Calculated properties

Task: estimate the DFT (PBEsol) result for ScLuTa2O8 (P2, no. 3).
Answer: energy of formation -3.29 eV/atom

Task: estimate the MACE-MPA-0 (machine-learned potential) result for InGaAlSb3 (Imm2, no. 44).
Answer: energy of formation -0.14 eV/atom

Task: estimate the DFT-LDA result for MgOsP2 (R3m, no. 160) (remark: doubtful: it includes the strain energy of another functional's geometry).
Answer: energy of formation 0.05 eV/atom

Task: estimate the revPBE result for HfZrMo2N4 (C2, no. 5) (remark: doubtful: it includes the strain energy of another functional's geometry).
Answer: energy of formation -0.80 eV/atom

Task: estimate the vdW-DF2 result for In2GaAs2P5 (R3m, no. 160) (remark: doubtful: it includes the strain energy of another functional's geometry).
Answer: energy of formation 0.08 eV/atom

Task: estimate the r2SCAN+rVV10 result for HgGeSe2 (P-6m2, no. 187) (remark: doubtful: it includes the strain energy of another functional's geometry).
Answer: energy of formation 0.06 eV/atom

Task: estimate the DFT (PBEsol) result for B1 yttrium monosulphide.
Answer: energy of formation -2.16 eV/atom

Q: What does DFT (PBEsol) give for Li3AuH4O4 (Cm)?
A: The energy of formation is -1.30 eV/atom.

Task: estimate the DFT (PBE) result for LiSrTiH6 (F-43m, no. 216).
Answer: energy of formation -0.18 eV/atom

Q: What does DFT (PBEsol) give for PbAl2HfO6 (P4/mmm, no. 123) (remark: doubtful: it includes the strain energy of another functional's geometry)?
A: The energy of formation is -2.63 eV/atom.

Q: What does r2SCAN meta-GGA give for TaW4Mo3 (Cmmm, no. 65)?
A: The energy of formation is -0.04 eV/atom.

Task: estimate the PET-OMat-S (machine-learned potential) result for CdZn3SeTe3 (P4/mmm, no. 123).
Answer: energy of formation -0.22 eV/atom

Q: What does r2SCAN meta-GGA give for CuAu-ordered Ga0.5Al0.5N (remark: doubtful: it includes the strain energy of another functional's geometry)?
A: The energy of formation is -1.16 eV/atom.

Q: What does DFT (PBE) give for Mn2Ru3Si3 (Pbam)?
A: The energy of formation is -0.35 eV/atom.

Q: What does DFT (PBEsol) give for CuHV2O6 (R3, no. 146)?
A: The energy of formation is -1.75 eV/atom.

Task: estimate the SevenNet-l3i5 (machine-learned potential) result for LiInSnO4 (Pmc21, no. 26).
Answer: energy of formation -1.72 eV/atom

Task: estimate the rev-vdW-DF2 result for ordered Mo0.5W0.5S2 (P-6m2, no. 187).
Answer: energy of formation -1.03 eV/atom

Q: What does r2SCAN meta-GGA give for ThPb (Pm-3m, no. 221)?
A: The energy of formation is -0.28 eV/atom.

Q: What does MACE-MPA-0 (machine-learned potential) give for NbMo4 (I4/mmm, no. 139)?
A: The energy of formation is 0.26 eV/atom.

Task: estimate the WC result for ZrTi4V2N7 (R3m, no. 160) (remark: doubtful: it includes the strain energy of another functional's geometry).
Answer: energy of formation -1.91 eV/atom

Q: What does SevenNet-l3i5 (machine-learned potential) give for BaSrCuO3 (C2/m) (C2/m order with 56% unlike pairs)?
A: The energy of formation is -2.01 eV/atom.

Task: estimate the r2SCAN+rVV10 result for W2Mo2SeTe7 (Pm, no. 6).
Answer: energy of formation -0.23 eV/atom

Q: What does PBE+U give for Ho2MnO4 (Cmce, no. 64)?
A: The energy of formation is -3.23 eV/atom.

Q: What does r2SCAN meta-GGA give for Hf2PbSiO8 (I-4m2, no. 119) (remark: doubtful: it includes the strain energy of another functional's geometry)?
A: The energy of formation is -2.79 eV/atom.

Task: estimate the DFT (PBE) result for MgZn5O6 (Cm).
Answer: energy of formation -1.64 eV/atom

Q: What does DFT (PBEsol) give for InB5N2Sb4 (P3m1, no. 156)?
A: The energy of formation is 0.46 eV/atom.

Q: What does DFT-LDA give for MnFeGa2F10 (C2/m, no. 12) (remark: doubtful: it includes the strain energy of another functional's geometry)?
A: The energy of formation is -2.60 eV/atom.

Q: What does DFT-LDA give for BaPbTi2O6 (Pmm2) (remark: doubtful: it includes the strain energy of another functional's geometry)?
A: The energy of formation is -3.00 eV/atom.

Q: What does vdW-DF-C09 give for Hf3ZrS8 (P-4m2) (remark: doubtful: it includes the strain energy of another functional's geometry)?
A: The energy of formation is -1.58 eV/atom.

Task: estimate the PBE+U result for double perovskite barium nickel tungstate.
Answer: energy of formation -2.61 eV/atom

Q: What does AM05 give for ordered Zr0.5Ti0.5S2 (Pmmn, no. 59) (remark: doubtful: it includes the strain energy of another functional's geometry)?
A: The energy of formation is -1.24 eV/atom.

Task: estimate the MACE-MPA-0 (machine-learned potential) result for InAuPdSn (P3m1, no. 156).
Answer: energy of formation -0.36 eV/atom